crystal; case; method; remark; carbon-13 contact hyperfine coupling [MHz]; dipolar ¹³C hyperfine coupling constant T (A∥ = a_iso + 2T) [MHz]
4H-carborundum; pair made of Si-site B and antisite C on the Si sublattice, 4H polytype, charge 0, spin 1/2, on the quasi-cubic site of Si and the quasi-cubic site of Si, about C1 symmetry, nucleus: C with 4 C at 1.57 to 1.67 Å, part of the defect, 1.57 Å from the atom with the most spin; r2SCAN on HSE06 geometries; in a test radical the isotropic part was over 25% off the all-electron value; -21.3; 0.66